{"formula": "cubic CaYMgGa", "sg": "F-43m", "xc": "DFT (r2SCAN)", "reflectance at 450 nm [%]": 60, "reflectance at 550 nm [%]": 57, "reflectance at 633 nm [%]": 56, "reflectance at 650 nm [%]": 54}
{"formula": "cubic Er4RhIn", "sg": "F-43m", "xc": "DFT (r2SCAN)", "reflectance at 450 nm [%]": 56, "reflectance at 550 nm [%]": 48, "reflectance at 633 nm [%]": 47, "reflectance at 650 nm [%]": 49}